## hexagonal BN, B-C pair (B_N–C_N), at the measured lattice, charge 0, spin 1/2, about C1 symmetry, nucleus: B with 2 N at 1.42 Å and 1 B at 1.60 Å, 1.6 Å from the atom with the most spin
HSE06 results
quadrupole coupling eQVzz/h of ¹¹B: 4.34 MHz
field-gradient asymmetry η: 0.22
net spin on the atom (in its Voronoi cell): 0.057 electrons
net s spin on the atom (in its PAW sphere): 0.002 electrons
net p spin on the atom (in its PAW sphere): 0.023 electrons